{"formula": "Ba4ZnBi5", "sg": "C2/m", "xc": "hybrid DFT (HSE06)", "remark": "doubtful: the cell's symmetry or starting geometry may have kept it from a lower structure", "highest zone-centre vibration of the computed cell [cm⁻¹]": 186.8}
{"formula": "BaAg2Al", "sg": "R-3m", "xc": "vdW-DF3-opt2", "density of states within about 0.2 eV of the Fermi level [states/eV per atom]": 0.583, "mean Fermi velocity [10⁵ m/s]": 5.582}